Simulation summary

compound  symmetry  system  method  remark  bulk elastic modulus [GPa]  experiment
In4GeP2Te  I-42m  -  PBEsol  -  53  -
IrMnCaGe2  I-4m2  -  SevenNet-l3i5 (machine-learned potential)  -  81  -
Ni5Ge  Cmmm  -  PET-OMat-S (machine-learned potential)  -  190  -
CoAs2O6  P-31m  -  SevenNet-l3i5 (machine-learned potential)  -  142  -
zirconium germanate  Cmmm  -  LDA  -  239  ZrGeO4 (I41/a): bulk modulus = 238 GPa
Au7Co  I4/mmm  -  EAM (force field)  doubtful  175  -
Al3Ga3InAs7  R3m  with the lattice vectors of InGa3Al3P7  r2SCAN  -  112  -
Mo2Ti2Nb3  R-3m  -  PET-OMAD-S (machine-learned potential)  -  153  -
Fe6Cu3PdNi2  P4/mmm  -  SevenNet-0 (machine-learned potential)  -  183  -
AlAuPdHf  F-43m  -  HSE06  -  160  -
Al6Cu3Ni2Co  Pm  -  r2SCAN  -  157  -
Na3BiSe4  Cmmm  -  PET-OMAD-S (machine-learned potential)  -  29  -
Ni4Pt4Ta  I4/mmm  -  EAM (force field)  -  214  -
ScLa3Sb5  P6_3/mcm  -  PET-OMat-S (machine-learned potential)  -  59  -
PdNb8  Fmmm  -  MACE-MPA-0 (machine-learned potential)  -  181  -
La3Ga  P4/mmm  -  LDA  -  39  -
Ga7P2Bi4Sb  R3m  -  PET-OMAD-S (machine-learned potential)  -  48  -
Co2W5CrMo4  C2/m  with the lattice vectors of Mo4Mn5CrCo2  PBEsol  -  615  -
SrAu3Al2  P6/mmm  -  HSE06  -  90  -
LaLuRu2O6  R3  -  SevenNet-0 (machine-learned potential)  doubtful: it relaxed to a cell whose proportions differ from the given one's by over 8%  116  -
TiGe2O6  P-31m  with the lattice vectors of ZrGe2O6  r2SCAN  -  165  -
PdZrGe  Pnma  -  HSE06  -  162  -
AgMn2Nb3  P4/mmm  -  PET-OMat-S (machine-learned potential)  -  163  -
NiPtRu2Si4  Amm2  -  PET-OMat-S (machine-learned potential)  -  194  -
Ni2PtCo3W2  Pmm2  -  r2SCAN  -  289  -
RhRuMnGe  F-43m  -  PBEsol  -  238  -
B2 RuTi  -  -  PBEsol  -  234  -
TaScMg  I4mm  -  MACE-MPA-0 (machine-learned potential)  -  65  -
LaCa2AsO6  P2_1/c  -  MACE-MPA-0 (machine-learned potential)  -  127  -
Fe9Co2Mn  P4/mmm  -  PBEsol  doubtful  219  -
Cu3Co3Sb2  Amm2  -  PET-OMat-S (machine-learned potential)  -  123  -
CoTa7  Im-3m  -  PBEsol  -  211  -